Hf8C3N2 (C2/m), B atom occupying a C lattice site (B_C) (site 2 of 2), 1 in 6 / rev-vdW-DF2 / density of states within about 0.4 eV of the Fermi energy 0.389 states/eV per atom
LaHf2Pd9 (P4/mmm), Au substituting for Pd (site 1 of 4), 1 in 18 / r²SCAN+SOC / density of states within about 0.4 eV of the Fermi energy 0.110 states/eV per atom
Mg3Y3Rh2Zn (P31m) / HISS / density of states within about 0.4 eV of the Fermi energy 0.515 states/eV per atom
Pd4In3Al (R3) / PBEsol / density of states within about 0.4 eV of the Fermi energy 0.299 states/eV per atom
FeIrMnGa (F-43m) / LDA / density of states within about 0.4 eV of the Fermi energy 1.160 states/eV per atom / spin polarization near the Fermi level 14.09 % / largest atomic spin magnetic moment 2.355 Bohr magnetons
1T-TiSe2 / r²SCAN-L / density of states within about 0.4 eV of the Fermi energy 0.327 states/eV per atom
TiHf2NbC4 (P2/m), neutral H interstitial (H_i), 32-atom cell / TM / density of states within about 0.4 eV of the Fermi energy 0.255 states/eV per atom
Nb4Mn6SiGe (P-3m1) / PBEsol+SOC / density of states within about 0.4 eV of the Fermi energy 1.071 states/eV per atom / largest atomic spin magnetic moment 1.171 Bohr magnetons / magnitude of the largest atomic orbital magnetic moment 0.002 Bohr magnetons
Ba2Pd3AgIn4 (C222), neutral Pd vacancy (V_Pd) (4-fold site), 30-atom cell / AM05 / density of states within about 0.4 eV of the Fermi energy 0.622 states/eV per atom
Sr5Ge3 (I4/mcm), La substituting for Sr (4-fold site), 5% La / r²SCAN-L (remark: doubtful: the average over energy may be far from the value at the Fermi level itself, and can even change the other way) / density of states within about 0.4 eV of the Fermi energy 0.394 states/eV per atom
Ca5AuZn4 (P4/mmm) / PBEsol+SOC / density of states within about 0.4 eV of the Fermi energy 0.650 states/eV per atom / shear modulus (VRH average) 22.54 GPa / Young's modulus (Voigt–Reuss–Hill average) 56.95 GPa / elastic stiffness constant C11 61.10 GPa / elastic stiffness constant C12 31.29 GPa / elastic stiffness constant C13 30.81 GPa
MgPdNiIn (F-43m), Cu atom occupying a Pd lattice site (Cu_Pd), 12.5% Cu / PBEsol / density of states within about 0.4 eV of the Fermi energy 0.487 states/eV per atom